| crystal | space group | method | remark | result |
|---|---|---|---|---|
| C11H11N3O | P21 | r2SCAN+rVV10 | - | formation energy -0.10 eV/atom |
| Fe₂MnGa | I4/mmm | DFT (r2SCAN) | - | interband ε2 (3 eV) 16; interband ε2 (5 eV) 7.2 |
| KCd₂Zn₂P₃ | R3̄m | DFT (r2SCAN) | - | nearest neighbours (Zn–P) 2.37 Å; nearest neighbours (Cd–P) 2.59 Å; nearest neighbours (K–P) 3.35 Å |
| C₁₂H₉F₆N₄P | P2₁ | r2SCAN + spin-orbit coupling | - | valence spin splitting 0.00 meV; conduction spin splitting 0.00 meV |
| NaMn₅Cl₁₂ | C2/m | r2SCAN+U+rVV10 | - | field gradient Vzz (Na) 0.32 ×10²¹ V/m²; field gradient's asymmetry (Na) 0.91; quadrupole coupling size (Na) 0.810 MHz; highest NQR line (Na) 0.457 MHz |
| BaLaPd₂Zn₂ | P3̄m1 | DFT (r2SCAN) | - | plasma frequency 3.91 eV; rms Fermi velocity 4.24 ×10⁵ m/s; resistivity times mean free path 16.2 ×10⁻¹⁶ Ω m²; lowest plasma frequency 2.48 eV; highest plasma frequency 4.45 eV; resistivity times mean free path along best axis 13.4 ×10⁻¹⁶ Ω m² |
| Np3P4 | I-43d | DFT (r2SCAN) | - | mean Bader basin volume (Np) 19.1 Å³; mean Bader basin volume (P) 21.5 Å³ |
| MnNb₂Te₆ | C2/m | r2SCAN+rVV10 | - | volume 26.7 Å³/atom |
| Lu2Ni3B6 | Cmmm | DFT (r2SCAN) | metallic, and in good metals electrons carry most of the heat | bulk over shear modulus 1.36; longitudinal sound speed 6.76 km/s; transverse sound speed 4.12 km/s; mean sound speed 4.56 km/s; Debye temperature 628 K; minimum lattice thermal conductivity 1.8 W/(m K) |
| MgSb₂H₄F₁₆ | P1̄ | r2SCAN+rVV10 | - | energy above hull 0.0 meV/atom; cohesive energy 3.75 eV/atom; density 3.64 g/cm³; formation energy with spin-orbit coupling -2.404 eV/atom |
| Ni₉ZnSb₂ | P4/mmm | DFT (r2SCAN) | - | formation energy -0.11 eV/atom |
| Ag₃Zn | P6₃/mmc | DFT (r2SCAN) | - | states at the Fermi level 0.24 per eV per atom |